| formula | symmetry | case | method | defect formation enthalpy ΔHf [eV] |
|---|---|---|---|---|
| Cu4NiSi2S7 | P1 | neutral S vacancy, site 1a at 0.8 0.14 0.21, S-rich | DFT-r2SCAN | 2.60 |
| corundum-type Mg4Nb2O9 | - | neutral oxygen vacancy (VO), site 6f at 0.29 0 0.25, O-rich | DFT-r2SCAN | 6.11 |